Calculated properties

r2SCAN+rVV10 run on wurtzite Al0.67Sc0.33N with La on 8.33% of the cation sites, (0001) film at -3% biaxial strain, one quasi-random Al28Sc16La4N48 cell, lowest unconstrained path found for polarization reversal in 48 formula units (remark: not checked against measurements) finished: switching barrier = 54.7 meV per formula unit
DFT-LDA run on Hf0.5Zr0.5O2 (polar orthorhombic Pca2₁) doped with Ga on 6.25% of the cation sublattice and charge-balanced by vacancies on 1.56% of O sites, uniform cation-plane-crossing switching path through Pbcm (oxygen crosses), (111) film, ε_biax = -1%, one quasirandom Hf15Zr15Ga2O63 cell (remark: not checked against measurements) finished: switching barrier = 129.7 meV per formula unit, energy of the reversed state relative to the start, with the dopants left in place = 5.8 meV per formula unit, spontaneous polarization (half the charge switched along c) = 70.5 μC/cm²